With DFT-PBEsol, we obtain for CaGa2O4 (Fd-3m) (remark: without LO-TO splitting) a highest-frequency Γ mode without LO–TO splitting of 686 cm^-1.

Calculations on AgYNa2I6 (R3, No. 146) with hybrid DFT (HSE06) yield a volume of 40.3 Å^3/atom.

Calculations on Al3GaN2Sb2 (P-4m2, No. 115) with DFT-PBEsol yield a volume of 17.9 Å^3/atom.

With PET-OMat-S (machine-learned potential), we obtain for Sn4Te3Se (C2) (remark: without LO-TO splitting) a highest-frequency Γ mode without LO–TO splitting of 104 cm^-1.

Calculations on CaC2 (P42/mnm, No. 136) with DD-PBE0 yield a calculated smallest valence-to-conduction band gap at the same k-point of 4.391 eV.

With rVV10, we obtain for NbSn2PtTe8 (P2/m) a bulk modulus B0 of 38 GPa.

With r2SCAN+D3(BJ), we obtain for Ag2SbOF5 (Imm2, No. 44) a one-third of the trace of the high-frequency dielectric tensor of 2.376 and a directionally averaged long-wavelength refractive index of 1.542.

With hybrid DFT (HSE06), we obtain for BiCa4Te2Br (I4/mmm, No. 139) (at p = 2 GPa) a cell length a of 6.247 Å, a lattice parameter c of 12.61 Å, a ρ_calc of 4.753 g/cm³, an average nearest-neighbor distance of 3.105 Å, a shortest Br nearest-neighbour distance of 3.123 Å and a longest Br bond length in the first coordination shell of 3.233 Å.

Calculations on monoclinic Cu2SiS3 (+3.6% strain along the [001] axis, no transverse cell relaxation) with DFT-PBEsol (remark: doubtful) yield a one-third of the trace of the high-frequency dielectric tensor of 9.861 and a directionally averaged long-wavelength refractive index of 3.140.

With MVS, we obtain for KLiMgSe2 (I-4m2) a mh* (harmonic average over directions) of 0.996 mₑ.

With HSEsol, we obtain for SnCdTe2 (P3m1) (+3% biaxial strain in the (0001) plane, other dimensions held) a calculated band gap of 0.44 eV.

Calculations on Bi3AuO6 (P2/m, No. 10) with PBEsol+U (remark: doubtful) yield a mh* (harmonic average over directions) of 1.369 mₑ.

With WC, we obtain for GaAuSr4 (P4/mmm, No. 123) a density of electronic states g(E) within roughly 0.2 eV on either side of the Fermi level of 0.870 states/eV per atom.

With hybrid DFT (HSE06), we obtain for Hf2Nb2CN3 (Cmmm) a calculated band gap of 0.00 eV.

Calculations on InZnRh2 (P4/mmm, No. 123) ((110) plane strained biaxially by -1%) with PET-OMat-S (machine-learned potential) yield a min. optical phonon freq. at Γ (imag. as negative) of 120.4 cm^-1.

With hybrid DFT (HSE06), we obtain for Zn2BeSe3 (P3m1, No. 156) a calculated band gap of 2.97 eV.